DFT results

r2SCAN+rVV10 run on rhombohedral ZnBe₃SSe₃ [R3m, rhombohedral] finished: atomic volume = 17.6 Å^3/atom
r2SCAN meta-GGA run on PdAg3, (100) film, about 10 Å thick, with Ni for the outermost Pd finished: work function φ = 4.37 eV
rev-vdW-DF2 run on monoclinic ordered Cd₀.₅Zn₀.₅Se₀.₅Te₀.₅ [Cm, monoclinic], neutral antisite cadmium on the tellurium sublattice (Cd_{Te}) (site 2 of 3), 24-atom cell, μi = μi(pure element) (remark: doubtful: it includes the strain energy of another functional's geometry) finished: defect formation energy = 2.51 eV
DFT-LDA run on orthorhombic boron nitride [Fmm2, orthorhombic], ultrathin sheet, 3-layer finished: electron effective mass m* = 0.42 mₑ
GGA-PBEsol run on trigonal AlGa₂PAs₂ [P3m1, trigonal], (112̄0) face, 5.9-Å-thick slab finished: electron affinity = 5.02 eV
GGA-PBE run on monoclinic magnesium metagermanate [C2/m, monoclinic] (remark: doubtful) finished: hole eff. mass (directional harmonic avg.) = 3.089 mₑ
MACE-MPA-0 (machine-learned potential) run on TiSiN2O [P1], neutral Si-on-Ti antisite, 30-atom cell, from the pure elements finished: defect formation energy = 0.39 eV
PW91 run on hexagonal lead sulfide [P6₃mc, hexagonal], (101̄0) face, 3.6-Å-thick slab finished: valence band maximum below the vacuum level = 4.28 eV [experimental value: PbS (Fm-3m): ionisation energy = 5 eV (photoemission threshold)]
PW91 run on trigonal ordered Sc₀.₅In₀.₅N [P3m1, trigonal], neutral vacant indium site (Va_{In}), in-plane strain: -2% biaxial, plane: (0001), cell size: 36 atoms, μi = μi(pure element) (remark: doubtful: it includes the strain energy of another functional's geometry) finished: defect formation energy = 6.01 eV
r2SCAN meta-GGA run on orthorhombic Ga₂InPAs₂ [Imm2, orthorhombic], (1 0 0) face, 8.1-Å-thick slab finished: surface formation energy = 0.70 J/m^2
r2SCAN+D3(BJ) run on Ba2TiNbO6 [Cmmm], N substituting for O (next to 2 Ti), 1 in 18 finished: average DOS within approximately ±0.4 eV of the Fermi level = 0.191 states/eV per atom
PBE+D4 run on trigonal ordered In₀.₅Ga₀.₅Se₀.₅Te₀.₅ [P3m1, trigonal], neutral vacant gallium site (Va_{Ga}) (next to 1 Ga and 3 Se), 32-atom cell, μi = μi(pure element) (remark: doubtful: it includes the strain energy of another functional's geometry) finished: defect formation energy = 2.05 eV